crystal; space group; case; theory; remark; substitutional energy [eV]
NbIr; P4/mmm; Ni_Ir center, substituted fraction x = 1/16; DFT-r2SCAN; -; 0.9
gold(I) iodide; Fddd; Cl_I center, substituted fraction x = 1/16; rVV10; -; -0.1
ordered Mg0.5Cd0.5Te; R3m; Ag_Mg center (site 1 of 2), substituted fraction x = 1/8; DFT-PBEsol; -; 2.3
wurtzite cadmium telluride; P63mc; Sn_Te center, substituted fraction x = 1/18; DFT-PBEsol; doubtful; 2.5